Computed values

Compound	Functional	Work of separation [J/m²]	Shortest distance across [Å]	Interface dipole [eV]
AlInAs₂(100) [zincblende (110)] on a LiB₃O₅(100) substrate	r2SCAN+rVV10	0.80	1.77	2.24